Simulation summary

Task: estimate the DFT-r2SCAN result for Sc2Zn3(021) surface [Cmcm] (terminated by ScZn over Zn).
Answer: surface energy 1.62 J/m2